aminated m-HfO2(001) surface with bridging NH2 and bridging OH coverages of 3.8 and 3.8 nm⁻², respectively, C atom (in C4F5; bonded to 2 F and C; C-F 1.32 to 1.33 Å, C-C 1.34 Å) of reacted hexafluorobutadiene (split into C4F5 (on O) and F (on Hf)), coverage = 0.95/nm2; r²SCAN ΔSCF on r²SCAN+rVV10 geometries (remark: not checked against measurements; the surface is metastable, as it has a lower form; other products may be lower); core-level C 1s binding-energy shift (relative to C bonded to 2 F and C in gaseous C4F6): -2.91 eV; initial-state part of the C 1s shift (relative to C bonded to 2 F and C in gaseous C4F6): -1.55 eV; final-state (screening) part of the C 1s shift (relative to C bonded to 2 F and C in gaseous C4F6): -1.36 eV
low-cristobalite SiO2 (101) facet terminated by single silanols at 4.9/nm², C atom (in a molecule with no bond to the surface; bonded to 3 H and N; one of 4 alike) of intact adsorbed tetramethylethylenediamine, coverage = 0.61/nm2; HSE06 ΔSCF on r²SCAN+rVV10 geometries (remark: not checked against measurements); core-level C 1s binding-energy shift (relative to C bonded to 3 H and N in gaseous tmeda): 0.64 eV